1. (100)-oriented orthorhombic lithium metagermanate surface [No. 36], 4.8 Å thick: HSE06@PBE CBM depth below vacuum 1.82 eV
2. rock-salt KCl [Fm-3m], (110) surface, 11.0 Å film: rSCAN CBM depth below vacuum 1.05 eV; vs observed: KCl (Fm-3m): electron affinity 0.413 eV
3. rock-salt MgS [Fm-3m], (110) surface, 3.7 Å film: PBEsol+D3(BJ) CBM depth below vacuum 3.00 eV
4. (001)-oriented rutile hafnia surface [No. 136], 8.0 Å thick: RPBE CBM depth below vacuum 1.40 eV; vs observed: HfO2 (phase not stated): electron affinity 2.7 eV